First-principles data

NbMo3S4Se4 in P3m1 by GFN1-xTB (tight binding) => volume 18.2 Å³/atom
Zn3SeTe2 in I-4m2 by LDA => energy of formation -0.34 eV/atom
Ni2Sn2O7 in Fd-3m by PBE+U => net moment 0.18 μB/atom
Ge2SiN4 in Cc, -0.75% biaxial strain in the (001) plane by PBE0@PBE => calculated band gap 4.98 eV